First-principles data

1. SnSiO4 in Cmmm, -0.8% biaxial strain in the (100) plane: GW (G0W0@PBE) theoretical bandgap energy 3.9 eV
2. LaHg2 in P6/mmm: DFT-r2SCAN frequency of the lowest Γ-point optical mode (negative values denote imaginary frequencies) 44.20 cm^-1